DD-PBE0 on HSE06 geometries gives the manganese–scandium complex (Mn$_\text{Ga}$–Sc$_\text{Ga}$) in GaN (charge 0, spin 2, about Cs symmetry, nucleus: Ga with 4 N at 1.92 to 1.95 Å, 3.22 Å from the atom with the most spin, mean of 2 alike) (remark: the isotropic part lacks core polarization) a ⁶⁹Ga isotropic hyperfine coupling of 16.2 MHz and a b(⁶⁹Ga) (axial hf term, A∥ = a + 2b) of 1.05 MHz.
DD-PBE0 on HSE06 geometries predicts that the lithium–nitrogen complex (Li$_\text{Ga}$–N$_\text{O}$) in β-Ga$_{2}$O$_{3}$ (charge +2, spin 1/2, on the Ga site with 4 O at a mean 1.84 Å and the O site with 3 Ga at a mean 1.87 Å, about C1 symmetry, nucleus: Ga with 4 O at 1.83 to 1.88 Å, 5.49 Å from the atom with the most spin) (remark: the isotropic part lacks core polarization) has a ⁶⁹Ga isotropic hyperfine coupling of 5.49 MHz and a b(⁶⁹Ga) (axial hf term, A∥ = a + 2b) of 0.49 MHz.